Computed values

With B3LYP-D4/C-PCM, we obtain for Int-1 on the aqueous F⁻ pathway breaking the Zr-O bond of the cluster Zr(OH)3-OZr(OH)3 (model of ZrO2) (1 further explicit water, etchant at 1 mol/L, a path on which the metal first binds the new group; at this point: with the bond whole and a new group other than water on the metal) a Zr-O distance (bond to the leaving group) of 1.988 Å, a Zr-F distance (new bond) of 2.037 Å and an angle between the new bond and the bond to the leaving group of 96 degrees.
Calculations on the third transition state in the aqueous cleavage of the Zr-O bond of Zr(OSiH3)2(OH)-OSiH3 (a cluster model of a silicate of Zr) by H2O2 (keeping its O-O bond) (3 further explicit waters, etchant at 1 mol/L, a path on which the metal first binds the new group; at this point: 2 H transfers) with B3LYP-D4/C-PCM yield a Zr-O distance (bond to the leaving group) of 2.211 Å and a magnitude of the imaginary frequency of 639 cm-1.
With ωB97X-D3(BJ), we obtain for Zr(OH)2Cl2 + H2O → Zr(OH)3Cl + HCl (gas-phase protonolysis) a Zr-O distance (new bond in the first product) of 1.91 Å, a Zr-O Mayer bond order (new bond in the first product) of 0.94, a Hirshfeld charge on the Zr in the first product of 0.83 e, a H-Cl distance (new bond in the second product) of 1.28 Å and a H-Cl Mayer bond order (new bond in the second product) of 0.99.